1. LaYNi2Si4 (Amm2): r²SCAN bare conduction-electron plasma energy Ep 4.43 eV, minimum unscreened plasma energy over polarizations 3.46 eV, lowest-energy plasmon 15.85 eV, solar absorptance of an opaque sample 46 %, T_vis of a 10 nm film 28 %, spectral width of the indefinite-permittivity range 0.00 eV
2. Er6MnBi2 (P-62m, no. 189): r2SCAN+rVV10 Er 5d electron count per atom (filled states) 2.1, erbium 5d band centre (filled states only, Fermi level at zero) -1.84 eV, Mn 3d electron count per atom (filled states) 5.5, manganese 3d band centre (filled states only, Fermi level at zero) -2.99 eV, Bi 6s electron count per atom (filled states) 1.6, bismuth 6s band centre (filled states only, Fermi level at zero) -11.67 eV